Simulation summary

| Formula | Space group | Method | Result | measured |
|---|---|---|---|---|
| CsCrCl3 | C2/c | r²SCAN+U | density 3.36 g/cm³; energy above competing phases -25 meV/atom | - |
| Li2SO4 | #63 | r2SCAN | density 2.69 g/cm³; energy above competing phases 34 meV/atom; cohesive energy 4.50 eV/atom | Li2SO4 (P21/c): density = 2221 kg/m³ |
| Au4CsSb2 | #65 | r²SCAN+rVV10 | density 10.32 g/cm³; energy above competing phases 56 meV/atom; cohesive energy 3.28 eV/atom; states at Fermi level 0.33 per eV per atom | - |
| PdK2As2 | #63 | PBE | density 3.80 g/cm³; energy above competing phases -98 meV/atom; cohesive energy 2.80 eV/atom | - |
| Y4Ca3Te5Br8 | #12 | r2SCAN | density 4.05 g/cm³; energy above competing phases 40 meV/atom; cohesive energy 4.23 eV/atom | - |
| Rb2MoO4 | P-421c | r2SCAN | density 2.98 g/cm³; energy above competing phases 64 meV/atom; cohesive energy 4.85 eV/atom | Rb2MoO4 (I, monoclinic, C2/m): density = 3.877 g/cm³ (X-ray powder diffraction) |
| Se2S6I2 | #13 | r²SCAN+D4 | density 3.14 g/cm³ | - |
| BeCa2P2 | #59 | r2SCAN | density 2.45 g/cm³; energy above competing phases 23 meV/atom; cohesive energy 4.07 eV/atom | - |